DFT results

Task: estimate the DFT-r2SCAN result for Li substituted at the Ru position in non-crystalline Ru$_{80}$P$_{20}$ (site-averaged) (remark: not checked against measurements; a learned potential made the glass; only 2 sites gave a value; sites were chosen for an easy hop of the host's atom).
Answer: binding energy to a neighbouring Ru vacancy (positive if they attract) 0.12 eV and barrier to hop into a neighbouring Ru vacancy 0.45 eV